{"formula": "tetragonal CaHfZrIr2", "sg": "I-4m2, No. 119", "xc": "DFT (PBEsol)", "calculated energy band gap [eV]": 0.00}